WSi3O8 (space group Immm) was studied in HSE06 hybrid DFT (remark: doubtful: it includes the strain energy of another functional's geometry), where its formation energy equals -2.38 eV/atom.